Crystal; Symmetry; System; Theory; Remark; net magnetic moment μ [Bohr magnetons per atom]
TiCo2Al2; I4/mmm, #139; under 2 GPa; hybrid DFT (HSE06); doubtful: it relaxed to a cell whose proportions differ from the given one's by over 8%; 0.68